PBEsol predicts that NiIn2 (Fm-3m) has an E_form of -0.2 eV atom⁻¹.